Simulation summary

single Pb adatom on free-standing graphene with a divacancy whose reconstruction gives three five-membered and three seven-membered rings | HSE06+rVV10 on r²SCAN+rVV10 geometries (remark: not checked against measurements) | activation energy for penetration of the sheet from the site where it lands: 8.69 eV
aluminum nitride [P6₃mc], ordered Si-for-Al substitution (1 per 8 Al sites), wurtzite, charge-neutral Al₇SiN₈ supercell, space group P3m1, uniaxial tension along [0001], other stress components relaxed | GGA-PBEsol | tensile stress (true) at 1% extension: 2.68 GPa | tensile stress (true) at 2.5% extension: 7.11 GPa | tensile stress (true) at 5% extension: 14.8 GPa | tensile stress (true) at 7.5% extension: 22.0 GPa | tensile stress (true) at 10% extension: 28.0 GPa | tensile stress (true) at 12.5% extension: 31.0 GPa
amorphous In-Ga-Zn oxide (In:Ga:Zn = 4:2:3), Zn atom (bonded to 4 O at 1.90 to 2.35 Å), defect-free, quenched sample 4 | r²SCAN with semicore states (remark: such values missed their lab check; a learned potential made the glass) | ⁶⁷Zn C_Q: 32.2 MHz
isolated Au atom on suspended defect-free graphene, strained 6% biaxially in tension | rev-vdW-DF2 on r²SCAN+rVV10 geometries (remark: not checked against measurements) | activation energy for penetration of the sheet from the site where it lands: 7.92 eV
fluorinated hexagonal wurtzite (P6_3mc) ZnO(101̄0) with 11.9 F/nm², ligand transfer F* + SnCl4 → Cl* + SnFCl3, which hands Cl to a top Zn atom (originally bonded to 4 F and 1 O), 1.34 nm^2 surface supercell | RPBE//r²SCAN+rVV10 (remark: not checked against measurements; the surface is metastable, as it has a lower form) | adsorption energy E_ads prior to reaction, with negative values for exothermic adsorption: 0.51 eV | overall reaction energy, separated reactants to separated products: -0.07 eV | final-state energy before desorption, relative to the separated reactants: 0.41 eV | desorption energy of the product molecule: -0.49 eV
gas-phase reaction C2H4 → CH2CH + H | optB88-vdW//PBE0-D3(BJ) | reaction enthalpy Δ_rH at T = 298 K: 452.4 kJ mol⁻¹
clean tungsten (110) surface, bis(cyclopentadienyl)dimethylhafnium adsorbed on a full inhibitor layer of acetylacetone (enol) (bound by Hacac → C5H7O2* + ½ H2; 2.7 per nm²), less one molecule per cell,, A = 1.48 nm², P = 10 Pa | transition-state theory on r²SCAN+rVV10 (remark: not checked against measurements; with estimated vibrations) | log10(equilibrium coverage) of the molecularly adsorbed species at 250 °C, as a fraction of sites and with reactions neglected: 0.0
MoCl* dissociation to Mo* and Cl* on the Si-terminated Mo₃Si(110) surface | rev-vdW-DF2 (remark: this method puts whole depositions too far uphill) | ΔE_rxn (species adsorbed separately): 0.91 eV
(2×2)-O/Ru(0001) (0.25 ML, hcp hollow), C atom (bonded to 2 H, C and I) of intact adsorbed EtI, surface coverage 0.99 nm⁻² | r²SCAN ΔSCF on r²SCAN+rVV10 geometries (remark: not checked against measurements) | core-level C 1s binding-energy shift (relative to C bonded to 2 H, C and I in gaseous EtI, after adding the adsorbate-free surface's work function): -1.93 eV | initial-state part of the C 1s shift (relative to C bonded to 2 H, C and I in gaseous EtI, after adding the adsorbate-free surface's work function): 0.95 eV | final-state (screening) part of the C 1s shift (relative to C bonded to 2 H, C and I in gaseous EtI, after adding the adsorbate-free surface's work function): -2.88 eV
Zn-doped polar orthorhombic ZrO₂ (Pca2₁) with Zn on 3.12% of cation sites and charge-compensating vacancies on 1.56% of O sites, (111) film, in-plane biaxial strain -2%, a single quasi-random Zr₃₁ZnO₆₃ configuration | GGA-PBEsol (remark: not checked against measurements) | unit-cell parameter a: 5.210 Å | b-axis length: 5.019 Å | c lattice parameter: 5.050 Å
amorphous Ga₂O₃ (a-Ga₂O₃), O atom (bonded to 3 Ga; 3.12 Å from the defect) at an O vacancy (charge 0; the missing O was bonded to 2 Ga; nearest metals Ga at 1.3 Å, Ga at 1.6 Å, Ga at 3.0 Å, Ga at 3.5 Å and Ga at 3.7 Å) | r2SCAN meta-GGA (remark: such values missed their lab check; a learned potential made the glass; includes a lasting rearrangement of the glass) | ¹⁷O quadrupolar coupling constant C_Q: 5.35 MHz | EFG tensor asymmetry: 0.39
low-density amorphous InGaZnO₄ (5.53 g/cm³), O atom (bonded to 3 In and 1 Ga at 2.00 to 2.26 Å), sample 3, generated by quenching, no defect introduced | r2SCAN meta-GGA (remark: such values missed their lab check; a learned potential made the glass) | ¹⁷O quadrupolar coupling constant C_Q: -2.58 MHz | EFG tensor asymmetry: 0.19